{"compound": "gamma-Y2Si2O7", "method": "a photodiode's simulation (drift-diffusion, with HSE06's gap and AMSET on r2SCAN's bands)", "product of 3 dB bandwidth and QE [GHz]": 0.00, "photodiode quantum efficiency (QE) at 193 nm [%]": 0.00}
{"compound": "Y2SiS", "space_group": "I41/amd", "method": "DFT-HSE06", "calculated E_gap [eV]": 0.00}
{"compound": "NaSi2P3", "space_group": "Cmc21", "method": "r2SCAN+rVV10", "heat of formation [eV atom⁻¹]": -0.28}
{"compound": "ilmenite-type ZnTiO3", "space_group": "R-3", "system": "temperature: 300", "method": "r2SCAN+U", "phonon thermal conductivity in the c direction at 300 K from the BTE with r2SCAN+U force constants [W/m-K]": 5.56, "enhancement of lattice thermal conductivity by isotopic purification at 300 K (r2SCAN+U) [%]": 0.86}
{"compound": "LiGdCl4", "space_group": "I41/a", "method": "DFT-HSE06", "calculated E_gap [eV]": 5.82}
{"compound": "Cu2GeO3", "space_group": "Cmc21", "method": "DFT-r2SCAN", "calculated E_gap [eV]": 0.67}
{"compound": "ScHf3(11-22) surface", "space_group": "P63/mmc", "method": "DFT-r2SCAN", "workfunction [eV]": 3.27}
{"compound": "ilmenite (FeTiO3)", "method": "DFT-HSE06", "calculated E_gap [eV]": 1.87}
{"compound": "GaSiO3", "space_group": "P43212", "method": "DFT-r2SCAN", "total magnetic moment per atom [μ_B/atom]": 0.00}
{"compound": "PaPb3(100) surface", "space_group": "Pm-3m", "method": "DFT-r2SCAN", "E_surf [J m⁻²]": 0.70}
{"compound": "MgPd2Pt5", "space_group": "I4/mmm", "method": "r2SCAN+rVV10", "atomic volume [Å^3/atom]": 14.9}
{"compound": "Sb4S3", "space_group": "Pnma", "method": "DFT-HSE06", "calculated E_gap [eV]": 2.06}